Calculated properties

TASK on r2SCAN geometries gives GaAs (F-43m) with F on 6.25% of the As sites (1.4×10²¹ cm⁻³) (neutral dopants in a periodic supercell, undoped r2SCAN lattice parameters, C_2v site symmetry, without SOC) (remark: not checked against measurements; the host is distorted throughout the cell) a computed ⟨E⟩ − E_v of the impurity band in the bandgap of 1.78 eV, a computed E_min − E_VBM for the impurity band in the gap of 1.52 eV, a computed in-gap impurity band top (VBM = 0) of 2.22 eV, a degree of filling of the impurity band in the forbidden gap of 0.0 %, a F character of the in-gap impurity band of 1 % and a combined contribution of the sites adjacent to the F dopant to the in-gap defect band of 42 %.

TASK on r2SCAN geometries predicts that MgZnO₂(Pmc21):Hf_Zn 6.25%, 1.3×10²¹ cm⁻³ (ordered alloy, neutral dopants in a periodic supercell, undoped r2SCAN lattice parameters, without SOC) (remark: not checked against measurements) has a computed ⟨E⟩ − E_v of the impurity band in the bandgap of 3.28 eV, a computed E_min − E_VBM for the impurity band in the gap of 3.01 eV, a computed in-gap impurity band top (VBM = 0) of 3.35 eV, a degree of filling of the impurity band in the forbidden gap of 100 %, a Hf character of the in-gap impurity band of 3 % and a combined contribution of the sites adjacent to the Hf dopant to the in-gap defect band of 1 %.

LAK on r2SCAN geometries gives Te-substituted diamond (Fd-3m, Te/(Te+C) = 0.781%, Te content 1.4×10²¹ cm⁻³) (neutral dopants in a periodic supercell, lattice constants fixed at the undoped r2SCAN values, 3m site symmetry, without SOC) (remark: not checked against measurements; another form is close in energy, and other methods may prefer it) a computed ⟨E⟩ − E_v of the impurity band in the bandgap of 3.93 eV, a computed E_min − E_VBM for the impurity band in the gap of 3.65 eV, a computed in-gap impurity band top (VBM = 0) of 4.10 eV, a degree of filling of the impurity band in the forbidden gap of 100 %, a Te character of the in-gap impurity band of 36 % and a combined contribution of the sites adjacent to the Te dopant to the in-gap defect band of 31 %.

TASK on r2SCAN geometries gives heavily O-doped 4H-SiC (P6_3mc) with 6.25% substitution on the C sublattice (3.0×10²¹ cm⁻³) (dopants neutral and periodically repeated, site with 4 Si nearest neighbours (hexagonal), cell held at the undoped r2SCAN lattice, Wyckoff site symmetry m, SOC off) (remark: not checked against measurements; the structure may be peculiar to so small a cell; another form is close in energy, and other methods may prefer it) a computed ⟨E⟩ − E_v of the impurity band in the bandgap of 1.42 eV, a computed E_min − E_VBM for the impurity band in the gap of 0.35 eV, a computed in-gap impurity band top (VBM = 0) of 1.94 eV, a degree of filling of the impurity band in the forbidden gap of 100 %, an O character of the in-gap impurity band of 5 % and a combined contribution of the sites adjacent to the O dopant to the in-gap defect band of 43 %.

TASK on r2SCAN geometries predicts that SiGe (space group F-43m) doped with 7.3×10²⁰ cm⁻³ S occupying 3.12% of the Ge sublattice (long-range-ordered alloy, periodic impurities in the neutral charge state, lattice vectors from r2SCAN before doping, defect point group -43m, SOC off) (remark: not checked against measurements; another form is close in energy, and other methods may prefer it; its carriers are neither clearly free nor bound) has a computed ⟨E⟩ − E_v of the impurity band in the bandgap of 1.02 eV, a computed E_min − E_VBM for the impurity band in the gap of 0.56 eV, a computed in-gap impurity band top (VBM = 0) of 1.21 eV, a degree of filling of the impurity band in the forbidden gap of 94 %, a S character of the in-gap impurity band of 15 % and a combined contribution of the sites adjacent to the S dopant to the in-gap defect band of 36 %.

TASK on r2SCAN geometries gives As-substituted AlN (P63mc, N-site dopant fraction 2.78%, dopant concentration 1.3×10²¹ cm⁻³) (periodic dopants in charge state q = 0, undoped lattice parameters from r2SCAN, w/o SOC) (remark: not checked against measurements; the valence band edge is ill-defined) a computed ⟨E⟩ − E_v of the impurity band in the bandgap of 0.84 eV, a computed E_min − E_VBM for the impurity band in the gap of 0.53 eV, a computed in-gap impurity band top (VBM = 0) of 1.13 eV, a degree of filling of the impurity band in the forbidden gap of 100 %, an As character of the in-gap impurity band of 39 % and a combined contribution of the sites adjacent to the As dopant to the in-gap defect band of 13 %.

HSE06 on r2SCAN geometries gives GaN (P63mc) with P on 6.25% of the N sites (2.7×10²¹ cm⁻³) (periodic array of neutral dopants, at the undoped r2SCAN lattice, no spin-orbit coupling) (remark: not checked against measurements; the valence band edge is ill-defined) a computed ⟨E⟩ − E_v of the impurity band in the bandgap of 0.42 eV, a computed E_min − E_VBM for the impurity band in the gap of -0.22 eV, a computed in-gap impurity band top (VBM = 0) of 0.90 eV, a degree of filling of the impurity band in the forbidden gap of 100 %, a P character of the in-gap impurity band of 30 % and a combined contribution of the sites adjacent to the P dopant to the in-gap defect band of 23 %.

HSE06 on r2SCAN geometries predicts that heavily S-doped 4H-SiC (P6_3mc) with 6.25% substitution on the C sublattice (3.0×10²¹ cm⁻³) (neutral impurity under periodic boundary conditions, hexagonal-layer site surrounded by 4 Si, site-symmetry group 3m, cell held at the undoped r2SCAN lattice, without spin-orbit coupling) (remark: not checked against measurements; the structure may be peculiar to so small a cell; another form is close in energy, and other methods may prefer it) has a computed ⟨E⟩ − E_v of the impurity band in the bandgap of 1.43 eV, a computed E_min − E_VBM for the impurity band in the gap of 0.28 eV, a computed in-gap impurity band top (VBM = 0) of 2.04 eV, a degree of filling of the impurity band in the forbidden gap of 100 %, a S character of the in-gap impurity band of 8 % and a combined contribution of the sites adjacent to the S dopant to the in-gap defect band of 39 %.

TASK on r2SCAN geometries predicts that F-substituted GaN (P63mc, N-site dopant fraction 6.25%, dopant concentration 2.7×10²¹ cm⁻³) (neutral dopant array, unrelaxed cell (undoped r2SCAN lattice), site symmetry m, SOC off) (remark: not checked against measurements; another form is close in energy, and other methods may prefer it) has a computed ⟨E⟩ − E_v of the impurity band in the bandgap of 1.52 eV, a computed E_min − E_VBM for the impurity band in the gap of 0.69 eV, a computed in-gap impurity band top (VBM = 0) of 1.91 eV, a degree of filling of the impurity band in the forbidden gap of 100 %, a F character of the in-gap impurity band of 10 % and a combined contribution of the sites adjacent to the F dopant to the in-gap defect band of 45 %.

HSE06 on r2SCAN geometries gives heavily bromine-doped In₂O₃ (Ia-3) with 4.17% oxygen-site substitution (1.9×10²¹ cm⁻³) (periodic dopants in charge state q = 0, undoped lattice parameters from r2SCAN, w/o SOC) (remark: not checked against measurements) a computed ⟨E⟩ − E_v of the impurity band in the bandgap of 0.14 eV, a computed E_min − E_VBM for the impurity band in the gap of 0.11 eV, a computed in-gap impurity band top (VBM = 0) of 0.18 eV, a degree of filling of the impurity band in the forbidden gap of 100 %, a Br character of the in-gap impurity band of 16 % and a combined contribution of the sites adjacent to the Br dopant to the in-gap defect band of 3 %.

TASK on r2SCAN geometries predicts that orthorhombic MgZnO₂ (Pmc2₁) doped with Sn at 3.12% of the Zn sites, i.e. 6.6×10²⁰ Sn per cm³ (ordered alloy, neutral dopants in a periodic supercell, undoped r2SCAN lattice parameters, without SOC) (remark: not checked against measurements) has a computed ⟨E⟩ − E_v of the impurity band in the bandgap of 2.11 eV, a computed E_min − E_VBM for the impurity band in the gap of 2.04 eV, a computed in-gap impurity band top (VBM = 0) of 2.13 eV, a degree of filling of the impurity band in the forbidden gap of 100 %, a Sn character of the in-gap impurity band of 28 % and a combined contribution of the sites adjacent to the Sn dopant to the in-gap defect band of 57 %.

r2SCAN predicts that In2O3 (Ia-3) with S on 2.08% of the O sites (9.5×10²⁰ cm⁻³) (periodic array of neutral dopants, at the undoped r2SCAN lattice, no spin-orbit coupling) (remark: not checked against measurements) has a computed ⟨E⟩ − E_v of the impurity band in the bandgap of 0.25 eV, a computed E_min − E_VBM for the impurity band in the gap of 0.03 eV, a computed in-gap impurity band top (VBM = 0) of 0.45 eV, a degree of filling of the impurity band in the forbidden gap of 100 %, a S character of the in-gap impurity band of 20 % and a combined contribution of the sites adjacent to the S dopant to the in-gap defect band of 7 %.

HSE06 on r2SCAN geometries gives R3m-phase InGaZnO₄ doped on the Zn site at Pb/(Pb + Zn) = 11.1 at.% (1.4×10²¹ Pb atoms/cm³) (Ga/Zn layer-ordered crystal, periodic neutral dopants, pristine r2SCAN cell, no SOC) (remark: not checked against measurements) a computed ⟨E⟩ − E_v of the impurity band in the bandgap of 1.77 eV, a computed E_min − E_VBM for the impurity band in the gap of 1.48 eV, a computed in-gap impurity band top (VBM = 0) of 1.83 eV, a degree of filling of the impurity band in the forbidden gap of 100 %, a Pb character of the in-gap impurity band of 32 % and a combined contribution of the sites adjacent to the Pb dopant to the in-gap defect band of 51 %.

TASK on r2SCAN geometries predicts that Sb-doped 4H-SiC (P6₃mc, 0.781% of C sites substituted, 3.8×10²⁰ cm⁻³) (neutral impurity under periodic boundary conditions, hexagonal-layer site surrounded by 4 Si, site-symmetry group 3m, cell held at the undoped r2SCAN lattice, without spin-orbit coupling) (remark: not checked against measurements; another form is close in energy, and other methods may prefer it; the valence band edge is ill-defined) has a computed ⟨E⟩ − E_v of the impurity band in the bandgap of 0.21 eV, a computed E_min − E_VBM for the impurity band in the gap of 0.04 eV, a computed in-gap impurity band top (VBM = 0) of 0.32 eV, a degree of filling of the impurity band in the forbidden gap of 100 %, a Sb character of the in-gap impurity band of 26 % and a combined contribution of the sites adjacent to the Sb dopant to the in-gap defect band of 10 %.